Compound  Symmetry  System  Theory  Remark  Result
VZrS2Se2  P-3m1  As substituting for Se, 25% As  vdW-DF-cx  -  density of states within about 0.4 eV of the Fermi level 0.469 states/eV per atom; spin polarisation near the Fermi level 30.70 %; net spin moment of the cell 1.058 μB; largest spin moment on one atom 1.209 μB
AgCu2TiS4  No. 121  Se atom occupying a S lattice site (Se_{S}), 1 in 16  HSE06  -  density of states within about 0.4 eV of the Fermi level 0.537 states/eV per atom
NbCoAl5  P4/mmm  neutral Co vacancy, 28-atom cell  HSE06  -  density of states within about 0.4 eV of the Fermi level 0.390 states/eV per atom
Ti6ZnAs2  No. 157  -  r²SCAN  -  density of states within about 0.4 eV of the Fermi level 0.705 states/eV per atom
LuB2C  Pbam  -  WC  -  density of states within about 0.4 eV of the Fermi level 0.187 states/eV per atom
LaIrSbO6  P312  neutral O interstitial, 27-atom cell  PBEsol  -  density of states within about 0.4 eV of the Fermi level 0.430 states/eV per atom; spin polarisation near the Fermi level -35.08 %; net spin moment of the cell 2.99 μB; largest spin moment on one atom 0.508 μB
Hf4Mn  No. 87  neutral Hf on the Mn site (Hf_{Mn}), 25-atom cell  MS0  -  density of states within about 0.4 eV of the Fermi level 0.966 states/eV per atom
CoPd2Ni5  No. 160  Ag atom occupying a Ni lattice site (Ag_{Ni}) (site 4 of 5), 20% Ag  PBEsol  -  density of states within about 0.4 eV of the Fermi level 1.297 states/eV per atom; spin polarisation near the Fermi level -61.49 %; net spin moment of the cell 4.741 μB; largest spin moment on one atom 1.854 μB
Fe2Co3  No. 139  neutral Fe on the Co site (Fe_{Co}) (8-fold site), 25-atom cell  HISS  -  density of states within about 0.4 eV of the Fermi level 0.190 states/eV per atom; spin polarisation near the Fermi level 8.26 %; net spin moment of the cell 58.26 μB; largest spin moment on one atom 3.280 μB
TaCo2Al5  No. 139  -  LDA  -  density of states within about 0.4 eV of the Fermi level 0.331 states/eV per atom
Cu3Nb2O8  No. 2  As atom occupying a Nb lattice site (As_{Nb}), 1 in 4  r²SCAN  not the ground state  density of states within about 0.4 eV of the Fermi level 0.049 states/eV per atom; spin polarisation near the Fermi level -14.42 %; net spin moment of the cell 5.999 μB; largest spin moment on one atom 0.661 μB
Al3Ga5P4As4  No. 2  -  r²SCAN  -  density of states within about 0.4 eV of the Fermi level 0.292 states/eV per atom
Hf3Co2Ga4  No. 143  neutral Co vacancy (V_{Co}) (next to 3 Ga and 6 Hf), 27-atom cell  PBEsol  -  density of states within about 0.4 eV of the Fermi level 0.508 states/eV per atom
Au2AgSn4  No. 166  -  HSE06  -  density of states within about 0.4 eV of the Fermi level 0.348 states/eV per atom
ZrMoSeTe3  No. 156  -  r²SCAN+SOC  -  density of states within about 0.4 eV of the Fermi level 0.332 states/eV per atom
RhPtPdSn  No. 47  neutral Pt on the Sn site (Pt_{Sn}), 32-atom cell  PBEsol  -  density of states within about 0.4 eV of the Fermi level 0.925 states/eV per atom
WPt6In  No. 123  neutral W on the In site (W_{In}), 32-atom cell  MS1  -  density of states within about 0.4 eV of the Fermi level 0.813 states/eV per atom
V3MnGa2C2  No. 156  neutral Mn vacancy (Vac_{Mn}), 32-atom cell  PBEsol  -  density of states within about 0.4 eV of the Fermi level 0.617 states/eV per atom; spin polarisation near the Fermi level 8.18 %; largest spin moment on one atom 0.923 μB
Sc5BiSe4  Immm  neutral Sc vacancy (site 3 of 3), 30-atom cell  HSE06  -  density of states within about 0.4 eV of the Fermi level 0.421 states/eV per atom
Zr5AgIn4  No. 123  Cd atom occupying an In lattice site (Cd_{In}) (site 1 of 2), 1 in 16  PBEsol  -  density of states within about 0.4 eV of the Fermi level 0.693 states/eV per atom
gamma-TiAl  P4/mmm  Cd substituting for Al, 1 in 16  PBEsol  -  density of states within about 0.4 eV of the Fermi level 0.910 states/eV per atom
A15 Ta3Sn  -  Cu atom occupying a Ta lattice site (Cu_{Ta}), 1 in 24  r²SCAN+SOC  -  density of states within about 0.4 eV of the Fermi level 0.785 states/eV per atom
Pd2Zn3  No. 166  In atom occupying a Zn lattice site (In_{Zn}) (next to 6 Pd and 8 Zn), 1 in 21  MS1  -  density of states within about 0.4 eV of the Fermi level 0.221 states/eV per atom
W3Ni2N  No. 213  -  optPBE-vdW  -  density of states within about 0.4 eV of the Fermi level 0.576 states/eV per atom